{"compound": "layer of atomically adsorbed chlorine on the Si termination of ZrSi2(021) (axis convention c < a < b)", "system": "A = 0.92 nm²", "method": "harmonic free energies on r²SCAN+rVV10//rev-vdW-DF2", "remark": "not checked against measurements; rough, and ignores reactions; a lower bound, as no denser layer was counted", "equilibrium coverage (200 °C, under 10 Pa of Cl2) [per nm²]": 10.9, "equilibrium coverage (300 °C, under 10 Pa of Cl2) [per nm²]": 10.9, "equilibrium coverage (400 °C, under 10 Pa of Cl2) [per nm²]": 10.9}
{"compound": "NH3 adsorbed on Mo(321)", "system": "A = 1.11 nm²", "method": "harmonic free energies on RPBE//rev-vdW-DF2", "remark": "rough, and ignores reactions", "equilibrium coverage (200 °C, under 10 Pa of NH3) [per nm²]": 0.0, "equilibrium coverage (300 °C, under 10 Pa of NH3) [per nm²]": 0.0, "equilibrium coverage (400 °C, under 10 Pa of NH3) [per nm²]": 0.0}